Formula	Symmetry	Theory	Result
CsLaO2	R-3m, No. 166	r2SCAN+SOC	SOC-induced split-off energy of the valence band 0.24 eV; hole-band spin splitting 0.00 meV; coefficient α of the SOC-induced valence-band spin splitting 0.00 eV Å; conduction-band spin splitting 0.00 meV; linear spin-splitting coefficient of the conduction band 0.00 eV Å
CaMg2AsN	P4/mmm	r2SCAN+SOC	SOC-induced split-off energy of the valence band 0.20 eV; hole-band spin splitting 0.00 meV; coefficient α of the SOC-induced valence-band spin splitting 0.00 eV Å; conduction-band spin splitting 0.00 meV; linear spin-splitting coefficient of the conduction band 0.00 eV Å
CdBeSe2	I-42d, No. 122	r2SCAN+SOC	SOC-induced split-off energy of the valence band 0.39 eV; hole-band spin splitting 4 meV; coefficient α of the SOC-induced valence-band spin splitting 0.18 eV Å; conduction-band spin splitting 0.00 meV
Zr2TiSe6	C2/m	r2SCAN+SOC	SOC-induced split-off energy of the valence band 0.47 eV; hole-band spin splitting 0.00 meV; coefficient α of the SOC-induced valence-band spin splitting 0.00 eV Å; conduction-band spin splitting 0.00 meV; linear spin-splitting coefficient of the conduction band 0.00 eV Å
Sr2SeS	P4/mmm	r2SCAN+SOC	SOC-induced split-off energy of the valence band 0.26 eV; hole-band spin splitting 0.00 meV; coefficient α of the SOC-induced valence-band spin splitting 0.00 eV Å; conduction-band spin splitting 0.00 meV; linear spin-splitting coefficient of the conduction band 0.00 eV Å
ZnInGaSe3S	P1, No. 1	r2SCAN+SOC	SOC-induced split-off energy of the valence band 0.31 eV; hole-band spin splitting 0.00 meV; coefficient α of the SOC-induced valence-band spin splitting 0.12 eV Å; conduction-band spin splitting 0.00 meV; linear spin-splitting coefficient of the conduction band 0.14 eV Å
ZrSe2	R-3m, No. 166	r2SCAN+SOC	SOC-induced split-off energy of the valence band 0.47 eV; hole-band spin splitting 0.00 meV; coefficient α of the SOC-induced valence-band spin splitting 0.00 eV Å; conduction-band spin splitting 0.00 meV; linear spin-splitting coefficient of the conduction band 0.00 eV Å
elpasolite Rb2NaAlF6	Fm-3m, No. 225	r2SCAN+SOC	SOC-induced split-off energy of the valence band 0.032 eV; hole-band spin splitting 0.00 meV; coefficient α of the SOC-induced valence-band spin splitting 0.00 eV Å; conduction-band spin splitting 0.00 meV; linear spin-splitting coefficient of the conduction band 0.00 eV Å
ordered CuI0.5Br0.5	I-42d, No. 122	r2SCAN+SOC	SOC-induced split-off energy of the valence band 0.23 eV; hole-band spin splitting 0.00 meV; conduction-band spin splitting 0.00 meV
CsRbPdBr4	Pmmm, No. 47	r2SCAN+SOC	SOC-induced split-off energy of the valence band 0.29 eV; hole-band spin splitting 0.00 meV; coefficient α of the SOC-induced valence-band spin splitting 0.00 eV Å; conduction-band spin splitting 0.00 meV; linear spin-splitting coefficient of the conduction band 0.00 eV Å
Rb2PdBr3Cl	Amm2	r2SCAN+SOC	SOC-induced split-off energy of the valence band 0.28 eV; hole-band spin splitting 0.00 meV; coefficient α of the SOC-induced valence-band spin splitting 0.05 eV Å; conduction-band spin splitting 0.00 meV
ordered Mg0.25Hg0.75Te	I-42m, No. 121	r2SCAN+SOC	SOC-induced split-off energy of the valence band 0.76 eV; hole-band spin splitting 0.00 meV; conduction-band spin splitting 0.00 meV; linear spin-splitting coefficient of the conduction band 0.11 eV Å
Zn3InAlSe6	R3, No. 146	r2SCAN+SOC	SOC-induced split-off energy of the valence band 0.35 eV; hole-band spin splitting 21 meV; coefficient α of the SOC-induced valence-band spin splitting 0.30 eV Å; conduction-band spin splitting 0.00 meV
CaBrCl	P3m1	r2SCAN+SOC	SOC-induced split-off energy of the valence band 0.43 eV; hole-band spin splitting 18 meV; coefficient α of the SOC-induced valence-band spin splitting 0.20 eV Å; conduction-band spin splitting 0.00 meV
TiCoRuAl	F-43m, No. 216	r2SCAN+SOC	SOC-induced split-off energy of the valence band 0.046 eV; hole-band spin splitting 0.00 meV; conduction-band spin splitting 0.00 meV
Fr2KNbTe4	I-42m, No. 121	r2SCAN+SOC	SOC-induced split-off energy of the valence band 0.39 eV; hole-band spin splitting 1 meV; coefficient α of the SOC-induced valence-band spin splitting 0.06 eV Å; conduction-band spin splitting 1 meV; linear spin-splitting coefficient of the conduction band 0.05 eV Å
half-Heusler MgAgSb	-	r2SCAN+SOC	SOC-induced split-off energy of the valence band 0.49 eV; hole-band spin splitting 0.00 meV; conduction-band spin splitting 0.00 meV
NaInSnSe4	I-4, No. 82	r2SCAN+SOC	SOC-induced split-off energy of the valence band 0.36 eV; hole-band spin splitting 36 meV; coefficient α of the SOC-induced valence-band spin splitting 0.27 eV Å; conduction-band spin splitting 0.00 meV
CuAlGeSe4	I-4	r2SCAN+SOC	SOC-induced split-off energy of the valence band 0.17 eV; hole-band spin splitting 0.00 meV; coefficient α of the SOC-induced valence-band spin splitting 0.16 eV Å; conduction-band spin splitting 0.00 meV; linear spin-splitting coefficient of the conduction band 0.21 eV Å
cubic perovskite BaTiO3	-	r2SCAN+SOC	SOC-induced split-off energy of the valence band 0.018 eV; hole-band spin splitting 0.00 meV; coefficient α of the SOC-induced valence-band spin splitting 0.00 eV Å; conduction-band split-off energy 0.032 eV; conduction-band spin splitting 0.00 meV
LaSeF	P63/mmc	r2SCAN+SOC	SOC-induced split-off energy of the valence band 0.44 eV; hole-band spin splitting 0.00 meV; coefficient α of the SOC-induced valence-band spin splitting 0.00 eV Å; conduction-band spin splitting 0.00 meV; linear spin-splitting coefficient of the conduction band 0.00 eV Å
ordered Mg0.5Zn0.5S	Pna2_1, No. 33	r2SCAN+SOC	SOC-induced split-off energy of the valence band 0.066 eV; hole-band spin splitting 0.00 meV; coefficient α of the SOC-induced valence-band spin splitting 0.09 eV Å; conduction-band spin splitting 0.00 meV
TiMnCoGe	F-43m	r2SCAN+SOC	SOC-induced split-off energy of the valence band 0.023 eV; hole-band spin splitting 0.00 meV; conduction-band spin splitting 0.00 meV
K2LiAgTe2	Ibam	r2SCAN+SOC	SOC-induced split-off energy of the valence band 0.63 eV; hole-band spin splitting 0.00 meV; coefficient α of the SOC-induced valence-band spin splitting 0.00 eV Å; conduction-band spin splitting 0.00 meV; linear spin-splitting coefficient of the conduction band 0.00 eV Å